Simulation summary

Y4InSi3 in Pmm2 by r2SCAN -> states at the Fermi level per eV per atom of its element (Y 4d) 0.80, states at the Fermi level per eV per atom of its element (In 5s) 0.010, states at the Fermi level per eV per atom of its element (In 5p) 0.28, states at the Fermi level per eV per atom of its element (Si 3p) 0.15
Y3AgAu2 in P4/mmm by r2SCAN -> states at the Fermi level per eV per atom of its element (Y 4d) 0.67, states at the Fermi level per eV per atom of its element (Ag 4d) 0.051, states at the Fermi level per eV per atom of its element (Au 5d) 0.077
La6Ag2In in Immm by r2SCAN -> states at the Fermi level per eV per atom of its element (La 5d) 1.38, states at the Fermi level per eV per atom of its element (La 4f) 0.13, states at the Fermi level per eV per atom of its element (Ag 4d) 0.074, states at the Fermi level per eV per atom of its element (In 5s) 0.044, states at the Fermi level per eV per atom of its element (In 5p) 0.47
FeCo2 in C2/m by r2SCAN -> states at the Fermi level per eV per atom of its element (Fe 3d) 0.37, states at the Fermi level per eV per atom of its element (Co 3d) 0.68
Na3PdAs3 in C2/m by r2SCAN -> states at the Fermi level per eV per atom of its element (Pd 4d) 0.44, states at the Fermi level per eV per atom of its element (As 4s) 0.019, states at the Fermi level per eV per atom of its element (As 4p) 0.49
Ag3FeBr2F6 in C2 by r2SCAN+U -> states at the Fermi level per eV per atom of its element (Ag 4d) 0.63, states at the Fermi level per eV per atom of its element (Fe 3d) 0.092, states at the Fermi level per eV per atom of its element (Br 4p) 0.64, states at the Fermi level per eV per atom of its element (F 2p) 0.16
Ti2RhAl3 in P6_3/mmc by r2SCAN -> states at the Fermi level per eV per atom of its element (Ti 3d) 0.71, states at the Fermi level per eV per atom of its element (Rh 4d) 0.42, states at the Fermi level per eV per atom of its element (Al 3p) 0.20
Mn8Ga4CN3 in P-3m1 by r2SCAN -> states at the Fermi level per eV per atom of its element (Mn 3d) 0.59, states at the Fermi level per eV per atom of its element (Ga 4s) 0.080, states at the Fermi level per eV per atom of its element (Ga 4p) 0.24, states at the Fermi level per eV per atom of its element (C 2p) 0.12, states at the Fermi level per eV per atom of its element (N 2p) 0.20
CaYMn2O6 in Pmn2_1 by r2SCAN+U -> states at the Fermi level per eV per atom of its element (Ca 3d) 0.007, states at the Fermi level per eV per atom of its element (Y 4d) 0.015, states at the Fermi level per eV per atom of its element (Mn 3d) 0.38, states at the Fermi level per eV per atom of its element (O 2p) 0.090
Ca2SnBi5 in Cmmm by r2SCAN+rVV10 -> states at the Fermi level per eV per atom of its element (Ca 3d) 0.27, states at the Fermi level per eV per atom of its element (Sn 5s) 0.11, states at the Fermi level per eV per atom of its element (Sn 5p) 0.49, states at the Fermi level per eV per atom of its element (Bi 6s) 0.044, states at the Fermi level per eV per atom of its element (Bi 6p) 0.51
Mo3Fe3C in Fd-3m by r2SCAN -> states at the Fermi level per eV per atom of its element (Mo 4d) 1.07, states at the Fermi level per eV per atom of its element (Fe 3d) 0.58, states at the Fermi level per eV per atom of its element (C 2p) 0.15
KCuPuBr6 in C2/c by r2SCAN+U+rVV10 -> states at the Fermi level per eV per atom of its element (Cu 3d) 1.23, states at the Fermi level per eV per atom of its element (Pu 6d) 0.024, states at the Fermi level per eV per atom of its element (Pu 5f) 2.48, states at the Fermi level per eV per atom of its element (Br 4p) 0.22
LaPtCuAl5 in Imm2 by r2SCAN -> states at the Fermi level per eV per atom of its element (La 5d) 0.55, states at the Fermi level per eV per atom of its element (La 4f) 0.11, states at the Fermi level per eV per atom of its element (Pt 5d) 0.14, states at the Fermi level per eV per atom of its element (Cu 3d) 0.092, states at the Fermi level per eV per atom of its element (Al 3p) 0.24
Hf2NiRh5 in Pbam by r2SCAN -> states at the Fermi level per eV per atom of its element (Hf 5d) 0.38, states at the Fermi level per eV per atom of its element (Ni 3d) 0.75, states at the Fermi level per eV per atom of its element (Rh 4d) 0.64
RhPt6Ga in Fmmm by r2SCAN -> states at the Fermi level per eV per atom of its element (Rh 4d) 1.98, states at the Fermi level per eV per atom of its element (Pt 5d) 1.08, states at the Fermi level per eV per atom of its element (Ga 4s) 0.090, states at the Fermi level per eV per atom of its element (Ga 4p) 0.12
Hf4ZrGa in C2/m by r2SCAN -> states at the Fermi level per eV per atom of its element (Hf 5d) 0.83, states at the Fermi level per eV per atom of its element (Zr 4d) 1.01, states at the Fermi level per eV per atom of its element (Ga 4s) 0.040, states at the Fermi level per eV per atom of its element (Ga 4p) 0.19